Relaxed structures from a DFT study of these cases:
- (cyclopentadienyl)tris(dimethylamido)hafnium adsorbed on a full inhibitor layer of octylphosphonic acid (bound by OctPO3H2 → PC8H18O3* + ½ H2; 5.7 per nm²) on bare Ru(0001)
- the reaction HfCp(NMe2)3 → C11H22HfN3* + H* (by C-H scission; HfCp(NMe2)3 = (cyclopentadienyl)tris(dimethylamido)hafnium) at a full inhibitor layer of octylphosphonic acid (bound by OctPO3H2 → PC8H18O3* + ½ H2; 5.7 per nm²) on bare Ru(0001)
- the reaction HfCp(NMe2)3 → Hf(C5H5)(NMe2)2* + NMe2* (HfCp(NMe2)3 = (cyclopentadienyl)tris(dimethylamido)hafnium) at a full inhibitor layer of octylphosphonic acid (bound by OctPO3H2 → PC8H18O3* + ½ H2; 5.7 per nm²) on bare Ru(0001)
- the reaction [C8H18O3P]H* + HfCp(NMe2)3 → [C8H18O3P]Hf(C5H5)(NMe2)2* + HNMe2 (HfCp(NMe2)3 = (cyclopentadienyl)tris(dimethylamido)hafnium) at a full inhibitor layer of octylphosphonic acid (bound by OctPO3H2 → PC8H18O3* + ½ H2; 5.7 per nm²) on bare Ru(0001)
- (cyclopentadienyl)tris(dimethylamido)hafnium adsorbed on a full inhibitor layer of octylphosphonic acid (bound by OctPO3H2 → PC8H18O3* + ½ H2; 5.7 per nm²), less one molecule per cell, on bare Ru(0001)
- the reaction [C8H17O3P]H* + HfCp(NMe2)3 → [C8H17O3P]Hf(C5H5)(NMe2)2* + HNMe2 (HfCp(NMe2)3 = (cyclopentadienyl)tris(dimethylamido)hafnium) at a full inhibitor layer of octylphosphonic acid (bound by OctPO3H2 → PC8H18O3* + ½ H2; 5.7 per nm²), less one molecule per cell, on bare Ru(0001)
- the reaction HfCp(NMe2)3 → C11H22HfN3* + H* (by C-H scission; HfCp(NMe2)3 = (cyclopentadienyl)tris(dimethylamido)hafnium) at a full inhibitor layer of octylphosphonic acid (bound by OctPO3H2 → PC8H18O3* + ½ H2; 5.7 per nm²), less one molecule per cell, on bare Ru(0001)
- the reaction HfCp(NMe2)3 → Hf(C5H5)(NMe2)2* + NMe2* (HfCp(NMe2)3 = (cyclopentadienyl)tris(dimethylamido)hafnium) at a full inhibitor layer of octylphosphonic acid (bound by OctPO3H2 → PC8H18O3* + ½ H2; 5.7 per nm²), less one molecule per cell, on bare Ru(0001)

They can include metastable forms and reference structures, such as a clean host or a free molecule. Learned potentials proposed many of the starting structures, and made any amorphous part.

A slab (C83H185HfN3O27P9Ru100), relaxed in r2SCAN+rVV10 with the first 50 atoms held:
408
Lattice="13.485 0 0 -6.7425 11.6784 0 0 0 40" pbc="T T F"
Ru 0 1.557 6
Ru 2.697 1.557 6
Ru 5.394 1.557 6
Ru 8.091 1.557 6
Ru 10.788 1.557 6
Ru -1.349 3.893 6
Ru 1.348 3.893 6
Ru 4.045 3.893 6
Ru 6.742 3.893 6
Ru 9.439 3.893 6
Ru -2.697 6.229 6
Ru 0 6.229 6
Ru 2.697 6.229 6
Ru 5.394 6.229 6
Ru 8.091 6.229 6
Ru -4.046 8.564 6
Ru -1.349 8.564 6
Ru 1.348 8.564 6
Ru 4.045 8.564 6
Ru 6.742 8.564 6
Ru -5.394 10.9 6
Ru -2.697 10.9 6
Ru 0 10.9 6
Ru 2.697 10.9 6
Ru 5.394 10.9 6
Ru 1.348 0.779 8.126
Ru 4.045 0.779 8.126
Ru 6.742 0.779 8.126
Ru 9.439 0.779 8.126
Ru 12.136 0.779 8.126
Ru 0 3.114 8.126
Ru 2.697 3.114 8.126
Ru 5.394 3.114 8.126
Ru 8.091 3.114 8.126
Ru 10.788 3.114 8.126
Ru -1.349 5.45 8.126
Ru 1.348 5.45 8.126
Ru 4.045 5.45 8.126
Ru 6.742 5.45 8.126
Ru 9.439 5.45 8.126
Ru -2.697 7.786 8.126
Ru 0 7.786 8.126
Ru 2.697 7.786 8.126
Ru 5.394 7.786 8.126
Ru 8.091 7.786 8.126
Ru -4.046 10.121 8.126
Ru -1.349 10.121 8.126
Ru 1.348 10.121 8.126
Ru 4.045 10.121 8.126
Ru 6.742 10.121 8.126
Ru 2.7 1.549 10.234
Ru 5.391 1.559 10.247
Ru 8.104 1.557 10.246
Ru -1.353 3.898 10.25
Ru 1.35 3.893 10.231
Ru 4.054 3.901 10.248
Ru -5.397 10.896 10.248
Ru -0.001 10.89 10.248
Ru -0.005 1.552 10.253
Ru 10.783 1.559 10.266
Ru 6.747 3.898 10.262
Ru 9.441 3.904 10.259
Ru -2.695 6.238 10.276
Ru -0.005 6.229 10.253
Ru 2.704 6.225 10.265
Ru 5.4 6.232 10.28
Ru 8.095 6.235 10.278
Ru -4.045 8.556 10.274
Ru -1.36 8.556 10.27
Ru 1.348 8.558 10.256
Ru 4.052 8.558 10.274
Ru 6.743 8.553 10.268
Ru -2.696 10.896 10.256
Ru 2.701 10.899 10.259
Ru 5.393 10.896 10.254
Ru 2.701 3.103 12.234
Ru 1.361 0.782 12.268
Ru 4.059 0.784 12.288
Ru 6.749 0.791 12.251
Ru 9.43 0.77 12.316
Ru 12.123 0.782 12.297
Ru 0.012 3.125 12.269
Ru 5.395 3.103 12.279
Ru 8.117 3.097 12.27
Ru 10.81 3.143 12.291
Ru 1.329 5.427 12.265
Ru 4.051 5.449 12.307
Ru 6.757 5.445 12.325
Ru -1.343 5.453 12.271
Ru 9.455 5.469 12.327
Ru -0.005 7.774 12.296
Ru 2.694 7.768 12.302
Ru 5.415 7.779 12.338
Ru 8.086 7.786 12.297
Ru -4.049 10.133 12.287
Ru -1.34 10.12 12.285
Ru 1.351 10.094 12.272
Ru 4.053 10.124 12.296
Ru 6.741 10.122 12.275
Ru -2.718 7.792 12.357
O 2.724 3.07 14.275
O 8.247 3.057 14.327
O 1.44 9.986 14.33
O 6.771 10.231 14.333
O 1.384 0.75 14.401
O 4.24 0.788 14.399
O 6.71 0.835 14.436
O 12.05 0.905 14.411
O 11.067 3.304 14.398
O 1.151 5.362 14.354
O 0.105 7.672 14.438
O -1.267 10.245 14.355
O 9.24 0.568 14.517
O 0.043 2.951 14.539
O 6.894 5.12 14.531
O 3.957 5.338 14.516
O 9.386 5.379 14.515
O 3.979 10.156 14.462
O -4.184 10.281 14.547
H 0.757 2.255 14.636
O 5.233 3.241 14.615
H 5.937 3.988 14.621
O 5.231 8.023 14.628
H 7.712 0.716 14.652
H 3.277 6.694 14.749
O 2.582 7.435 14.715
O -3.139 8.094 14.68
H 4.703 8.917 14.652
H -3.928 9.285 14.725
P 12.09 2.326 14.921
P 3.799 3.879 14.939
P 8.255 4.444 14.937
P 2.629 10.755 14.896
P -5.552 11.008 14.905
P -1.318 11.663 14.882
P 1.166 6.731 14.984
H -3.007 5.76 15.462
H -0.608 8.377 15.52
H 6.156 5.723 15.667
O 7.566 7.995 15.757
P 6.116 7.774 15.931
P -2.562 7.764 16.038
O -2.37 6.215 16.133
O 5.772 6.314 16.392
O -1.194 8.428 16.355
H 6.519 11.196 16.648
C 11.964 2.261 16.706
C 3.392 3.619 16.673
H 2.299 3.701 16.665
C 8.23 4.104 16.716
C 2.382 10.584 16.672
C -5.883 11.035 16.665
C -1.338 11.541 16.675
H 3.589 2.551 16.828
H 8.919 3.259 16.831
H -0.07 6.127 16.847
C 0.975 6.433 16.751
H 1.291 10.564 16.767
H 10.901 2.055 16.854
H 7.229 3.684 16.883
H 1.568 5.534 16.934
H 2.71 9.576 16.925
H -0.831 10.607 16.93
H -2.397 11.357 16.893
H 12.488 1.361 17.035
H -5.743 10.012 17.017
H -3.673 9.47 17.141
H 5.271 9.731 17.067
H 5.544 1.969 17.2
H -1.5 4.381 17.157
H 1.344 1.383 17.258
H 4.268 8.298 17.258
C 5.301 8.66 17.264
H 9.371 0.919 17.384
H -4.491 7.951 17.431
C -3.51 8.42 17.411
C 5.917 1.002 17.55
H 7.01 1.062 17.488
H 8.034 6.115 17.474
H 0.869 8.449 17.532
C 1.475 0.36 17.628
C -1.116 3.448 17.575
H -0.023 3.538 17.605
H 3.819 5.525 17.579
H 2.554 0.206 17.728
C 2.937 11.586 17.67
H 4.032 11.578 17.664
C 3.972 4.463 17.793
C 8.526 5.182 17.755
H 9.601 5.381 17.776
C 1.315 7.49 17.795
H 2.401 7.636 17.836
H 5.059 4.339 17.852
C 5.953 8.333 18.606
H 6.996 8.67 18.605
H 5.983 7.244 18.733
H -1.767 8.731 18.653
H 13.196 0.313 18.849
C -2.788 8.352 18.757
H 10.715 3.212 18.911
C 0.794 0.178 18.982
C 5.473 0.746 18.988
H 4.375 0.751 19.011
C -1.674 3.222 18.978
H 2.241 4.179 19.031
H 1.322 11.287 19.046
C 3.333 4.107 19.126
H 6.959 4.673 19.134
C 8.054 4.758 19.142
H -0.274 6.908 19.1
H -2.705 7.307 19.079
C 2.42 11.261 19.064
C 0.808 7.068 19.168
H 12.091 2.214 19.31
H 2.682 10.225 19.302
H -5.826 10.812 19.293
H -0.981 11.4 19.269
H 3.537 3.057 19.368
H 8.43 3.751 19.371
H 1.238 6.095 19.434
H -3.549 10.213 19.512
H 5.172 10.045 19.65
H 5.722 2.738 19.78
H -1.573 5.225 19.784
H 4.174 8.608 19.765
C 5.214 8.956 19.777
C -3.509 9.162 19.827
H 1.097 2.13 19.859
H -4.551 8.826 19.906
H 9.412 1.53 19.966
C 5.985 1.708 20.048
H 3.575 6.046 20.028
H 8.135 6.727 20.008
H 0.644 9.035 20.036
C 1.262 1.075 20.114
H 7.08 1.677 20.088
C -1.261 4.209 20.059
H -0.166 4.24 20.141
H 10.757 0.439 20.233
C 9.66 0.483 20.182
H 2.344 0.959 20.256
C 3.795 4.996 20.27
C 8.476 5.713 20.252
H 9.572 5.761 20.29
C 1.092 8.063 20.284
H 4.887 4.933 20.367
H 2.173 8.241 20.359
C 5.829 8.63 21.129
H 6.877 8.96 21.141
H -1.812 9.418 21.128
C -2.852 9.07 21.196
H 12.945 0.862 21.266
H 10.525 3.835 21.321
H 5.849 7.541 21.272
C 0.541 0.733 21.412
H 4.305 1.419 21.353
C 5.401 1.368 21.415
C -1.865 3.825 21.405
H 7.978 0.124 21.471
C 9.074 0.075 21.526
H 2.052 4.673 21.483
H -0.511 7.414 21.546
H -2.802 8.015 21.5
H -1.598 2.785 21.628
C 3.144 4.631 21.595
H 6.847 5.312 21.6
C 7.945 5.318 21.624
C 0.567 7.589 21.63
H -6.057 11.345 21.627
H 5.633 0.319 21.654
H 2.569 10.7 21.71
H 3.375 3.586 21.839
H 8.242 4.284 21.847
H 1.008 6.613 21.866
H -3.602 10.925 21.991
H 5.035 10.372 22.097
H 5.654 3.304 22.326
H 4.035 8.942 22.26
C 5.077 9.289 22.273
H -4.634 9.54 22.299
C -3.585 9.863 22.268
H 0.82 2.614 22.43
H -1.729 5.742 22.387
H 9.335 1.969 22.529
H 3.327 6.572 22.51
H 8.116 7.264 22.531
C 0.987 1.545 22.618
C 5.871 2.254 22.558
C -1.444 4.699 22.576
H 0.397 9.53 22.555
C 9.555 0.907 22.704
H 6.963 2.188 22.652
H -0.348 4.702 22.659
C 8.422 6.232 22.744
H 10.649 0.839 22.773
H 2.07 1.428 22.754
C 3.566 5.526 22.75
H 9.52 6.24 22.759
C 0.825 8.545 22.786
H 4.658 5.487 22.865
H 1.906 8.709 22.898
H -1.937 10.048 23.64
C 5.669 9.035 23.65
H 6.716 9.367 23.662
C -2.981 9.707 23.655
H 12.675 1.262 23.751
H 4.131 1.995 23.786
H 10.342 4.27 23.813
C 0.269 1.132 23.895
C 5.218 1.882 23.883
C -2.05 4.235 23.893
H 1.817 5.166 23.94
H 5.688 7.956 23.856
H -2.949 8.64 23.913
C 8.938 0.465 24.023
H 7.847 0.562 23.96
H -0.822 7.873 23.97
H 0.422 0.06 24.061
H 5.39 0.816 24.083
H -1.799 3.182 24.053
C 2.907 5.147 24.069
C 7.914 5.833 24.125
H 6.817 5.855 24.132
C 0.252 8.036 24.1
H 2.39 11.076 24.167
H 3.16 4.11 24.316
H 8.19 4.788 24.321
H 0.679 7.052 24.32
H 4.834 10.818 24.494
H -3.781 11.52 24.481
C 4.896 9.754 24.747
H -4.787 10.108 24.735
C -3.747 10.455 24.736
H 3.864 9.386 24.751
H 5.574 3.778 24.878
H 0.582 2.987 24.971
H -1.854 6.108 24.976
H 3.046 7.104 24.992
C 0.722 1.913 25.119
H 9.274 2.322 25.091
C 5.722 2.709 25.056
C -1.596 5.053 25.092
H 8.106 7.76 25.101
H 0.081 9.966 25.077
C 9.456 1.251 25.218
H 6.791 2.544 25.213
H -0.511 5.001 25.22
C 3.311 6.066 25.212
C 8.46 6.733 25.225
H 9.552 6.757 25.194
H 10.536 1.121 25.338
H 1.785 1.747 25.318
C 0.489 8.972 25.276
H 4.393 6.032 25.372
H 1.558 9.094 25.476
H 0.166 1.622 26.013
H 5.208 2.449 25.985
H -2.057 4.699 26.015
C 5.505 9.587 26.129
C -3.152 10.272 26.125
H 8.978 0.945 26.151
H 2.828 5.79 26.152
H 8.167 6.396 26.222
H 0.021 8.595 26.189
H 6.53 9.968 26.155
H -2.125 10.645 26.166
H 5.54 8.534 26.415
H -3.128 9.214 26.402
H 8.043 3.88 26.746
H 6.106 6.401 26.869
H 4.932 10.12 26.89
H -3.731 10.802 26.885
H -3.226 6.213 27.598
C 8.32 3.459 27.701
H 10.54 3.647 27.714
H 5.855 4.875 27.724
C 5.991 5.947 27.865
H 7.5 8.149 27.875
C 9.63 3.345 28.211
H 5.06 6.353 28.289
H -1.643 6.125 28.393
H -2.544 7.652 28.36
C -2.654 6.561 28.463
H 6.351 2.897 28.593
C 7.426 2.953 28.677
N 7.125 6.235 28.713
C 7.288 7.677 28.846
H 6.372 8.143 29.239
C 9.548 2.773 29.506
H 8.11 7.916 29.523
Hf 8.483 5.053 29.681
N -3.321 6.217 29.701
C 8.185 2.525 29.789
H 10.385 2.567 30.157
H 7.791 2.102 30.701
C -2.616 6.756 30.842
H -2.539 7.853 30.781
H -1.587 6.369 30.912
H 6.363 6.553 31.394
N 7.914 5.159 31.634
H -3.138 6.507 31.767
C 6.83 5.954 32.177
H 9.371 3.775 32.268
H 6.05 5.322 32.63
C 8.537 4.36 32.667
H 7.189 6.636 32.963
H 7.825 3.658 33.132
H 8.941 4.991 33.473

A slab (C83H185HfN3O27P9Ru100), relaxed in r2SCAN+rVV10 with the first 50 atoms held:
408
Lattice="13.485 0 0 -6.7425 11.6784 0 0 0 40" pbc="T T F"
Ru 0 1.557 6
Ru 2.697 1.557 6
Ru 5.394 1.557 6
Ru 8.091 1.557 6
Ru 10.788 1.557 6
Ru -1.349 3.893 6
Ru 1.348 3.893 6
Ru 4.045 3.893 6
Ru 6.742 3.893 6
Ru 9.439 3.893 6
Ru -2.697 6.229 6
Ru 0 6.229 6
Ru 2.697 6.229 6
Ru 5.394 6.229 6
Ru 8.091 6.229 6
Ru -4.046 8.564 6
Ru -1.349 8.564 6
Ru 1.348 8.564 6
Ru 4.045 8.564 6
Ru 6.742 8.564 6
Ru -5.394 10.9 6
Ru -2.697 10.9 6
Ru 0 10.9 6
Ru 2.697 10.9 6
Ru 5.394 10.9 6
Ru 1.348 0.779 8.126
Ru 4.045 0.779 8.126
Ru 6.742 0.779 8.126
Ru 9.439 0.779 8.126
Ru 12.136 0.779 8.126
Ru 0 3.114 8.126
Ru 2.697 3.114 8.126
Ru 5.394 3.114 8.126
Ru 8.091 3.114 8.126
Ru 10.788 3.114 8.126
Ru -1.349 5.45 8.126
Ru 1.348 5.45 8.126
Ru 4.045 5.45 8.126
Ru 6.742 5.45 8.126
Ru 9.439 5.45 8.126
Ru -2.697 7.786 8.126
Ru 0 7.786 8.126
Ru 2.697 7.786 8.126
Ru 5.394 7.786 8.126
Ru 8.091 7.786 8.126
Ru -4.046 10.121 8.126
Ru -1.349 10.121 8.126
Ru 1.348 10.121 8.126
Ru 4.045 10.121 8.126
Ru 6.742 10.121 8.126
Ru 2.7 1.551 10.232
Ru 8.098 1.555 10.245
Ru -1.353 3.899 10.248
Ru 1.351 3.894 10.23
Ru 4.055 3.901 10.249
Ru -5.399 10.896 10.249
Ru -0.005 1.552 10.253
Ru 5.397 1.556 10.252
Ru 10.789 1.562 10.26
Ru 6.746 3.898 10.262
Ru 9.441 3.904 10.258
Ru -2.696 6.238 10.276
Ru -0.004 6.229 10.252
Ru 2.705 6.226 10.266
Ru 5.399 6.232 10.282
Ru 8.094 6.234 10.278
Ru -4.046 8.556 10.273
Ru -1.36 8.556 10.268
Ru 1.349 8.558 10.257
Ru 4.053 8.559 10.277
Ru 6.742 8.553 10.269
Ru -2.697 10.895 10.254
Ru -0.001 10.893 10.252
Ru 2.702 10.894 10.255
Ru 5.392 10.895 10.256
Ru 2.7 3.103 12.235
Ru 1.361 0.781 12.269
Ru 4.055 0.784 12.284
Ru 6.754 0.783 12.277
Ru 9.445 0.776 12.285
Ru 12.124 0.785 12.295
Ru 0.013 3.126 12.269
Ru 5.396 3.101 12.283
Ru 8.114 3.094 12.267
Ru 10.812 3.145 12.289
Ru 1.329 5.429 12.263
Ru 4.051 5.448 12.31
Ru 6.756 5.445 12.327
Ru -1.342 5.455 12.269
Ru 9.454 5.467 12.327
Ru -0.004 7.776 12.293
Ru 2.696 7.769 12.304
Ru 5.415 7.777 12.339
Ru 8.085 7.786 12.296
Ru -4.053 10.132 12.286
Ru -1.347 10.12 12.285
Ru 1.351 10.098 12.27
Ru 4.051 10.127 12.301
Ru 6.738 10.12 12.278
Ru -2.72 7.791 12.357
O 8.255 3.042 14.327
O 2.715 3.076 14.276
O 1.147 5.365 14.35
O 1.417 10.009 14.346
O -1.323 10.246 14.327
O 6.763 10.228 14.338
O 1.372 0.746 14.401
O 4.198 0.781 14.354
O 6.725 0.767 14.404
O 12.041 0.911 14.412
O 11.068 3.307 14.404
O 0.108 7.679 14.433
O 0.045 2.952 14.543
O 6.897 5.104 14.54
O 3.956 5.335 14.523
O 9.385 5.369 14.515
O 3.968 10.204 14.505
O -4.194 10.274 14.539
O 9.274 0.597 14.581
H 0.758 2.254 14.639
O 5.226 3.23 14.613
H 5.935 3.97 14.628
H 8.301 0.879 14.65
O 2.58 7.437 14.722
O 5.23 8.023 14.671
O -3.158 8.087 14.683
H 4.745 8.919 14.685
H -3.926 9.28 14.726
P 5.437 0.019 14.823
H 3.276 6.698 14.756
P 12.093 2.33 14.925
P 3.796 3.875 14.943
P 8.259 4.43 14.939
P 2.606 10.711 14.947
P -5.556 11.003 14.907
P 1.162 6.732 14.982
H -2.998 5.749 15.453
H -0.62 8.395 15.507
H 6.162 5.713 15.669
O 7.562 7.994 15.803
P -2.565 7.755 16.035
P 6.115 7.761 15.975
O -2.358 6.206 16.119
O -1.2 8.429 16.345
O 5.774 6.293 16.402
C -1.374 11.558 16.621
C 11.971 2.253 16.712
C 3.397 3.602 16.678
H 2.304 3.684 16.679
C 8.244 4.072 16.714
C 0.968 6.422 16.746
C 2.348 10.571 16.715
C -5.878 11.024 16.67
H 6.523 11.185 16.661
H 3.596 2.533 16.815
H 8.942 3.232 16.812
H -0.076 6.111 16.841
H 1.257 10.585 16.812
H -2.441 11.414 16.827
H 10.911 2.038 16.865
H 7.249 3.639 16.878
H 1.566 5.523 16.92
H -0.908 10.601 16.867
H 12.505 1.356 17.031
H 2.651 9.553 16.963
H -5.737 9.997 17.011
H 5.552 1.958 17.237
H -1.519 4.368 17.193
H -3.653 9.445 17.19
H 5.288 9.703 17.153
H 1.342 1.365 17.298
H 4.274 8.273 17.335
C 5.309 8.628 17.33
H 7.014 1.022 17.435
H -4.485 7.922 17.441
C -3.501 8.385 17.427
H 9.376 0.894 17.455
C 5.923 0.971 17.528
H 8.024 6.06 17.531
C 1.487 0.335 17.643
C -1.113 3.435 17.59
H -0.022 3.542 17.601
H 3.812 5.492 17.626
H 0.828 8.419 17.57
H 2.569 0.187 17.722
H 4.043 11.541 17.655
C 2.949 11.554 17.705
H 5.076 4.319 17.841
C 3.987 4.427 17.807
C 8.539 5.128 17.774
H 9.61 5.347 17.781
C 1.307 7.467 17.802
H 2.389 7.639 17.818
H 7.03 8.607 18.635
C 5.986 8.273 18.655
H -1.74 8.635 18.656
H 6.015 7.183 18.76
C -2.764 8.263 18.76
H 13.233 0.248 18.899
C 0.834 0.116 19.006
H 4.421 0.655 19.019
C 5.519 0.651 18.965
C -1.637 3.179 19.001
H 10.75 3.16 18.962
H -2.687 7.206 19.042
C 3.384 4.024 19.144
H 2.288 4.082 19.078
H -0.228 6.818 19.142
H 1.386 11.221 19.131
C 2.483 11.197 19.109
H 7.005 4.56 19.167
C 8.1 4.647 19.154
C 0.851 7.003 19.179
H -0.931 11.292 19.187
H 12.145 2.167 19.305
H 3.609 2.969 19.347
H 8.48 3.63 19.329
H 2.757 10.157 19.312
H -5.773 10.741 19.283
H 1.314 6.036 19.41
H -3.486 10.102 19.606
H 5.249 9.965 19.769
H 5.783 2.598 19.862
H -1.541 5.161 19.86
H 4.238 8.534 19.869
C 5.282 8.872 19.861
C -3.456 9.037 19.874
H 1.124 2.04 19.951
H -4.5 8.712 19.958
H 9.493 1.443 20.058
H 7.155 1.528 20.068
C 6.059 1.555 20.061
C -1.202 4.144 20.093
H -0.106 4.192 20.132
H 3.608 5.933 20.116
H 8.207 6.576 20.102
H 0.66 8.943 20.103
C 9.764 0.392 20.23
H 10.862 0.362 20.231
C 1.322 0.98 20.156
H 2.412 0.885 20.254
C 3.864 4.881 20.306
C 8.549 5.551 20.293
H 9.646 5.595 20.308
C 1.149 7.981 20.308
H 2.225 8.192 20.342
H 4.96 4.844 20.36
H -1.725 9.204 21.142
C 5.936 8.494 21.181
H 6.986 8.816 21.172
C -2.77 8.872 21.221
H 5.953 7.4 21.281
H 13.055 0.668 21.364
C 5.517 1.129 21.42
H 4.42 1.174 21.392
H 10.648 3.711 21.424
C 0.66 0.564 21.463
C -1.74 3.708 21.451
H -2.732 7.803 21.473
H 5.763 0.07 21.587
H -1.453 2.663 21.62
C 3.277 4.445 21.64
H 2.18 4.469 21.579
H -0.373 7.235 21.621
H -5.901 11.171 21.622
H 1.4 11.642 21.572
C 2.497 11.61 21.581
H 6.948 5.102 21.658
C 8.047 5.1 21.659
C 0.7 7.453 21.661
H 2.759 10.555 21.718
H 3.539 3.395 21.825
H 8.341 4.056 21.834
H 1.192 6.49 21.85
H -3.452 10.701 22.132
H 5.201 10.196 22.272
H 5.773 3.006 22.449
H 4.186 8.771 22.393
C 5.232 9.104 22.384
H -4.514 9.327 22.391
C -3.457 9.625 22.351
H -1.602 5.575 22.532
C 6.014 1.946 22.602
H 0.901 2.397 22.58
C -1.259 4.538 22.632
H -0.162 4.586 22.62
H 3.455 6.343 22.648
H 8.274 7.018 22.603
C 1.128 1.328 22.692
H 9.495 1.79 22.651
H 7.108 1.893 22.657
H 0.482 9.355 22.657
C 9.754 0.728 22.769
H 10.852 0.692 22.786
H 2.222 1.259 22.768
C 3.737 5.294 22.817
C 8.551 5.973 22.8
H 9.649 5.951 22.815
C 0.975 8.388 22.83
H 4.835 5.283 22.866
H 2.05 8.609 22.883
C 5.879 8.753 23.713
H 6.928 9.08 23.701
C -2.823 9.376 23.711
H -1.77 9.687 23.686
H 5.904 7.662 23.833
H 12.895 0.874 23.895
C 5.412 1.476 23.92
H 4.32 1.557 23.86
H -2.816 8.296 23.91
C 0.501 0.799 23.975
H -1.417 2.914 24.02
C -1.715 3.967 23.969
H 10.674 3.966 24.012
C 9.212 0.212 24.095
H 8.116 0.254 24.073
H 5.626 0.407 24.051
H 2.075 4.829 24.092
C 3.171 4.823 24.149
H -0.556 7.584 24.093
H -6.021 11.408 24.06
H 6.928 5.573 24.152
C 8.025 5.573 24.173
C 0.514 7.808 24.159
H 2.723 10.83 24.191
H 3.453 3.776 24.31
H 1.012 6.845 24.318
H 8.32 4.538 24.393
H -3.533 11.167 24.655
C -3.537 10.089 24.849
H 5.119 10.463 24.766
H 4.129 9.028 24.919
C 5.168 9.377 24.905
H -4.591 9.787 24.85
H 5.726 3.323 25.006
H 8.237 7.54 25.049
C 5.928 2.254 25.119
H -0.061 4.803 25.094
C 0.977 1.524 25.225
H 9.487 2.047 25.215
H 7.008 2.134 25.227
H 0.751 2.592 25.17
C -1.148 4.713 25.168
H -1.548 5.728 25.236
H 3.339 6.717 25.194
H 0.307 9.699 25.202
C 9.734 0.986 25.295
H 2.059 1.425 25.347
C 3.636 5.672 25.323
C 8.518 6.508 25.27
H 9.61 6.48 25.344
C 0.774 8.721 25.348
H 10.824 0.914 25.368
H 4.727 5.652 25.41
H 1.845 8.893 25.489
H 0.503 1.127 26.125
H 5.464 1.922 26.052
H -1.37 4.195 26.102
H 9.313 0.624 26.235
C 5.835 9.055 26.233
C -2.926 9.803 26.213
H 3.222 5.322 26.271
H 8.111 6.258 26.253
H 0.38 8.297 26.274
H 6.857 9.444 26.266
H -1.886 10.134 26.256
H 5.893 7.974 26.386
H -2.939 8.73 26.425
H 9.916 4.503 26.543
H 7.325 3.971 26.868
H -3.472 10.306 27.013
H 5.288 9.483 27.075
C 9.499 3.861 27.302
C 8.128 3.574 27.468
H -2.181 5.795 27.688
H 5.587 6.135 27.822
C 10.221 3.16 28.299
H -2 7.443 28.296
H 11.291 3.185 28.445
C 7.995 2.698 28.57
H 5.768 4.533 28.559
C -2.021 6.382 28.589
H 6.965 8.009 28.699
C 5.835 5.604 28.755
H 7.069 2.305 28.966
H -1.018 6.142 28.978
C 9.291 2.442 29.085
N 7.141 5.97 29.254
H 5.047 5.858 29.48
Hf 8.824 4.857 29.561
N -3.048 6.129 29.578
C 7.176 7.386 29.58
H 9.522 1.818 29.935
H 8.156 7.677 29.962
H 6.427 7.638 30.346
H -2.848 8.033 30.487
C -2.807 6.963 30.745
H -1.81 6.774 31.171
H -3.548 6.773 31.523
H 10.623 3.823 31.623
N 8.625 4.479 31.555
H 6.636 5.052 31.85
C 9.733 3.87 32.26
C 7.452 4.575 32.393
H 9.504 2.845 32.594
H 7.106 3.586 32.733
H 10.006 4.449 33.155
H 7.655 5.168 33.298
